Computed values

## CH2N adsorbed on Pt(111)
rev-vdW-DF2 results
shortest bond from adsorbate C to surface Pt: 2.16 Å
shortest bond from adsorbate N to surface Pt: 2.00 Å
C-H bond length within the adsorbate: 1.09 Å
C-N bond length within the adsorbate: 1.37 Å